Calculated properties

Crystal, Symmetry, System, Method, Remark, Result, lab value
fcc lanthanum trihydride, -, -1% uniaxial strain along [110], PBE, -, D_calc 5.463 g/cm^3; mean NN distance 2.409 angstrom; shortest La–X distance (X in the first shell) 2.410 angstrom; longest La bond length in the first coordination shell 2.412 angstrom; mean transverse normal strain 0.427 %, unstrained LaH3 (Fm-3m): density = 5350 kg/m³
Al₃BN₄, No. 6, at 2 GPa, HSE06@PBE, -, calculated band gap 5.6 eV, -
ordered GaSe₀.₇₅S₀.₂₅, No. 156, P3m1 order with 17% unlike pairs, PBE+D3(BJ), -, atomic volume 24 Å³ per atom, -
ThTiB₄, No. 65, on the lattice of ThVB4, r2SCAN, without LO-TO splitting, highest Γ-point phonon frequency 882 cm⁻¹, -